{"formula": "Ba3NF3", "sg": "No. 11", "xc": "r²SCAN", "remark": "doubtful", "hole mass (harmonic mean over directions) [m_e]": 3.060}
{"formula": "Al2AuS3I", "sg": "No. 8", "xc": "r²SCAN", "mean distance from the Au site to its 4 nearest neighbours [Å]": 2.616}
{"formula": "CuAu-ordered AlCuSe2", "xc": "RPA@r2SCAN", "energy of formation [eV/atom]": -0.71}
{"formula": "Ba3Al4O9", "sg": "R-3m", "xc": "PBEsol", "remark": "doubtful", "hole mass (harmonic mean over directions) [m_e]": 1.165}
{"formula": "RuMo2Ti2", "sg": "No. 139", "xc": "mBEEF", "computed band gap [eV]": 0.00}
{"formula": "Rh5WMo2", "sg": "No. 38", "xc": "MACE-MPA-0 (machine-learned potential)", "energy of formation [eV/atom]": -0.21}
{"formula": "Fe4Eu3LaC4", "sg": "No. 107", "xc": "MACE-MPA-0 (machine-learned potential)", "remark": "doubtful: it relaxed to a cell whose proportions differ from the given one's by over 8%", "elastic constant C44 [GPa]": 25.25, "Poisson's ratio (Hill average)": 0.278, "longitudinal speed of sound in a polycrystal [km/s]": 4.285, "transverse speed of sound in a polycrystal [km/s]": 2.375, "elastic Debye temperature [K]": 304.9}
{"formula": "PdIr2Si2", "sg": "P-3m1", "xc": "r2SCAN+rVV10", "volume [Å³/atom]": 14.4}